ωB97M(2)//PBE0-D3(BJ) gives the gas-phase reaction Hf(NMe2)3(StBu) → Hf(NMe2)3 + StBu (remark: not checked against measurements) a bond dissociation enthalpy at 298 K of 404.6 kJ mol⁻¹.
transition-state theory on r²SCAN+rVV10 gives the reaction Ru(tmm)(CO)3 → Ru(tmm)(CO)2* + CO* (Ru(tmm)(CO)3 = tricarbonyl(trimethylenemethane)ruthenium) on bare (100) face of TiN (1.16 nm² supercell, gas pressure 10 Pa) (remark: this method missed its lab check on sticking probabilities; the product can fall back, so it assumes a further step that takes 1 s) a log10 of net reaction events per site per second at 150 °C, disregarding competing reactions of 1.5, a log10 of net reaction events per site per second at 250 °C, disregarding competing reactions of 0.6, a log10 of net reaction events per site per second at 350 °C, disregarding competing reactions of -1.6 and a log10 of net reaction events per site per second at 450 °C, disregarding competing reactions of -3.2.